Simulation summary

- interstitial F in a TiN(001)/a-HfO2/TiN(001) stack with an excess of 5.2 O per nm², N = 8.6×10¹³ cm⁻², inside the electrode at 2.3 Å from interface 1: PBEsol (remark: one site in one model; the defect moves or rebonds away from this site; only metastable here; includes a wider rearrangement of the stack; not checked against measurements) formation energy at the Fermi energy of the electrode, using the F2 molecule as the chemical potential reference 0.99 eV
- tantalum carbide (Fm-3m, #225), interstitial N (N_{i}) diffusion: r2SCAN+rVV10 + harmonic transition-state theory on rescaled r2SCAN geometries and vibrations (remark: not checked against measurements; most of the impurity would be trapped at vacancies, so a measured diffusivity would be lower) common logarithm of the diffusion constant in m² s⁻¹ at 100 °C -20.8, common logarithm of the diffusion constant in m² s⁻¹ at 400 °C -14.5, common logarithm of the diffusion constant in m² s⁻¹ at 800 °C -11.5, effective activation energy of diffusivity, −kB d(ln D)/d(1/T), at 400 °C 1.06 eV, log10 of the diffusion pre-exponential factor D0 (m²/s) at 400 °C -6.6
- gas-phase reaction MoO2Br2 → MoOBr2 + O: a collision-limit estimate on ωB97M-V//PBE0-D3(BJ) (remark: not checked against measurements; unsure, as CCSD(T) disagrees) log10(k∞,max/s⁻¹) at 200 °C -43.3, log10(k∞,max/s⁻¹) at 300 °C -32.6, log10(k∞,max/s⁻¹) at 400 °C -25.1
- HfSiO4 (I41/amd), vacancy of Hf next to a vacancy of O, in its lowest form at each charge: HSE06 (remark: the supercell may bias an open shell's anisotropy; not checked against measurements) lowest eigenvalue of the elastic dipole tensor in charge state -3, with the Fermi level at the VBM (positive for lattice expansion) 8.7 eV, elastic dipole P_mid (intermediate eigenvalue, positive for outward expansion of the crystal), charge -3, EF = VBM 12.3 eV, largest elastic dipole eigenvalue at charge -3, Fermi energy at the valence-band maximum (positive if the lattice expands) 20.9 eV
- HexSH adsorbed on bare θ-TaN(0001), ending in Ta, coverage 1.12 per nm², reacted: split into C6H13S (on Ta) and H (on Ta), 1 S-H bond opened: r2SCAN+rVV10 (remark: this method missed its lab check; the surface is metastable, as it has a lower form; other products may be lower) E_ads for reactive adsorption from the gas phase (negative if exothermic) -5.23 eV
- Y-doped wurtzite Al0.75Sc0.25N with Y on 12.5% of cation sites, stress-free, Al30Sc12Y6N48 SQS supercell, one configuration, monodomain: r2SCAN+rVV10 (remark: this method missed its lab check) piezoelectric strain constant d33 23.8 pm/V, piezoelectric strain constant d31 -9.0 pm/V, piezoelectric strain constant d15 -3.0 pm/V, effective piezoelectric coefficient d33,f of a clamped film along c 12.56 pm/V
- V_O point defect at the 180° DW on (100) in o-HfO2 (Pca2_1), no sign change of the tetragonal X2⁻ mode, polar layers in register, net charge +2, defect at fractional position (0.25, 0.75, 0.25) of the nonpolar parent, O site with CN = 3, wall area 51 Å² per defect: HSE06 on r2SCAN+rVV10 geometries (remark: not checked against measurements; the defect changes its form as the wall passes; uncorrected for its images' field, which can attract the wall) defect energy offset between the two domains, magnitude 0.008 eV
- amorphous In-Ga-Zn oxide (In:Ga:Zn = 1:3:2), O atom (bonded to 2 In and 1 Ga; 2.86 Å from the defect) at interstitial H (charge +1; as a hydroxyl; nearest metals Ga at 2.5 Å, Zn at 2.7 Å, In at 2.8 Å, Ga at 3.4 Å and Ga at 3.4 Å): HSE06 on r2SCAN geometries (remark: such values missed their lab check; a learned potential made the glass) ¹⁷O QCC (C_Q) 5.96 MHz
- RuTi (Pm-3m), slip by 1/2[1-11] on (110): PBEsol on r2SCAN geometries (remark: not checked against measurements) unstable SFE with both in-plane and out-of-plane relaxation 1646 mJ/m²
- solid Sn(tBu)2(S2CNMe2)Cl, molecular crystal, space group P21/c, 4 formula units per primitive cell, an ordered model of a disordered crystal: r2SCAN+rVV10//rev-vdW-DF2 (remark: the same calculation in rev-vdW-DF2 missed its lab check on differences between like compounds) energy of sublimation in the static-lattice approximation 137.1 kJ/mol, Δ_subH at 298 K (approximated by static Δ_subE − 2RT) 132.1 kJ/mol
- amorphous Ta2O5 surface with an OH density of 4.7 nm⁻², (1-ethyl-1,4-cyclohexadiene)(ethylbenzene)ruthenium adsorbed, 1.27 nm² supercell, gas pressure 10 Pa: transition-state theory on r2SCAN+rVV10 (remark: not checked against measurements; one patch of a glass that a learned potential made; the slab has a lower form) common logarithm of the fraction of sites occupied by the intact molecule at equilibrium at 250 °C, disregarding reactions -1.4
- rutile tin dioxide, vacant O site, most stable configuration of each charge state: r²SCAN (remark: not checked against measurements) minimum principal component of the elastic dipole tensor for q = 0 (positive = expansive) -2.1 eV, middle principal value of the elastic dipole tensor Pij at q = 0 (positive = expands the crystal) 1.6 eV, maximum eigenvalue of the elastic dipole tensor Pij for q = 0 (positive = expansive) 4.9 eV
- amorphous 10:1:1 indium-gallium-zinc oxide, O atom (bonded to 4 In; 2.74 Å from the defect) (the lower in coupling of 2 such) at an O vacancy holding one H (charge +1; as H on metal; the missing O was bonded to 4 In; nearest metals In at 2.2 Å, In at 2.2 Å, In at 2.3 Å, In at 2.3 Å and In at 3.4 Å): r²SCAN (remark: such values missed their lab check; a learned potential made the glass) ¹⁷O QCC (C_Q) -1.48 MHz, ηQ 0.88
- reaction NiCp(NO)(g) + 3 SiH2I2(g) → NiSi2(s) + SiI2(g) + 2 C2H2(g) + CO(g) + NH3(g) + 4 HI(g): r2SCAN+rVV10//rev-vdW-DF2 (remark: this method missed its lab check, putting depositions too far uphill) reaction energy (electronic) 5.46 eV, Gibbs free energy of reaction at 200 °C and 1 bar partial pressure of each gas 1.74 eV, Gibbs free energy of reaction at 300 °C and 1 bar partial pressure of each gas 1.02 eV, Gibbs free energy of reaction at 400 °C and 1 bar partial pressure of each gas 0.30 eV
- one CO2 molecule on free-standing monolayer h-BN with a triangular nine-atom hole (six B and three N) whose 9 rim atoms each carry one H, activated complex for permeation: r2SCAN+rVV10 calculated gap between the highest occupied and lowest unoccupied states at Γ for a sheet supercell of 96 atoms 4.60 eV
- amorphous Ga-Zn oxide (Ga:Zn = 2:1), interstitial H (charge 0; as H on metal; nearest metals Zn at 1.7 Å, Zn at 1.8 Å, Zn at 2.1 Å, Ga at 3.3 Å and Ga at 3.5 Å): LAK on r2SCAN geometries (remark: not checked against measurements; a learned potential made the glass; this form is never the stable one in HSE06) square root of the second central moment of the full EPR spectrum due to In, Ga and H hyperfine interactions 7.7 mT, rms width of the whole ESR spectrum from In, Ga and H hyperfine coupling with the dominant nucleus omitted 1.1 mT, fractional spin participation ratio in a supercell of approximately 170 atoms 0.049
- wurtzite GaN alloyed with Zn and Hf at 8.33% and 8.33% of the cation sites, respectively, zero external stress, single Ga40Zn4Hf4N48 SQS cell, concerted ferroelectric switching via layered hexagonal geometry: r2SCAN+rVV10 (remark: not checked against measurements) polarization reversal barrier 363.5 meV per formula unit, energy offset of the reversed-polarization state from the starting state, without dopant migration 1.0 meV per formula unit, spontaneous polarisation along c, taken as half the switched charge 127.5 μC/cm²
- the aqueous conversion of [La(OH)3(H2O)4] (roughly pentagonal bipyramidal, singlet) to [La(OH)3(H2O)2] (trigonal bipyramidal, singlet), balanced by liquid water: LC-ωPBE-D3(BJ)/SMD//B3LYP-D4 with no outer waters (remark: not checked against measurements) standard Gibbs energy change (ΔG°, 25 °C) -26.9 kJ/mol
- amorphous InGaZnO4, O atom (of a hydroxyl; neighbours Zn at 1.93 Å (which has 4 O), In at 2.08 Å (6 O); H at 0.986 Å; 0.99 Å from the defect) at interstitial H (charge +1; as a hydroxyl; nearest metals Zn at 2.5 Å, In at 2.6 Å, Ga at 3.0 Å, In at 3.0 Å and In at 3.2 Å), 1 eV broadening, energy scale calibrated to ZnO's measured peak: r2SCAN with half a core hole (remark: not checked against measurements; a learned potential made the glass; includes a lasting rearrangement of the glass) O K-edge XAS cross section at the maximum of the sole peak 1.44 Mb
- gaseous ZrCl4(NMe3)⁻, doublet, anion of: tetrachloro(trimethylamine)zirconium: ωB97X-D3(BJ) distance from the Zr centre to the nearest ligand Cl atom 2.456 Å, longest Zr–Cl distance from the central atom to a ligand 2.467 Å, d(Zr–N) 2.529 Å, smallest Cl–Zr–Cl bond angle 94 degrees, largest ∠Cl–Zr–Cl 127 degrees, smallest Cl–Zr–N bond angle 83 degrees
- the reaction SiH4* + I* → SiH3* + HI* on Mo(110): optB88-vdW//rev-vdW-DF2 (remark: not checked against measurements) reaction energy E_rxn, non-interacting separate adsorbates 2.07 eV
- monoclinic zirconia, As substitutional on O, charge +2, spin 1/2, on the O site with 3 Zr at a mean 2.09 Å, about C1 symmetry, nucleus: O with 4 Zr at 2.14 to 2.31 Å, 2.81 Å from the atom with the most spin: r2SCAN on HSE06 geometries (remark: this charge is never the stable one; in a test radical the isotropic part was over 25% off the all-electron value) isotropic part of the ¹⁷O hyperfine tensor -20.4 MHz, ¹⁷O anisotropic hfi parameter (A∥ − a)/2 -6.33 MHz
- the second transition state in the aqueous cleavage of the Sn-O bond of Sn(OH)3-OSn(OH)3 (a cluster model of SnO2) by HO2⁻ (keeping its O-O bond), 3 further explicit waters, etchant at 1 mol/L, a path on which the metal first binds the new group; at this point: 2 H transfers: B3LYP-D4/C-PCM Sn–O distance to the leaving group 2.238 Å, absolute value of the imaginary frequency 309 cm⁻¹
- vacuum-separated Hf0.5Zr0.5O2 (101) slab containing 8 cation planes and constructed from the non-centrosymmetric orthorhombic structure (space group Pca2_1), c-axis polarization, plane-by-plane Hf/Zr alternation, top and bottom each with 1 NH in place of O per 37 Å² cell: LDA on r2SCAN+rVV10 geometries (remark: not checked against measurements) energy of the parent bulk crystal relative to the bulk monoclinic (P21/c) phase 43.3 meV per cation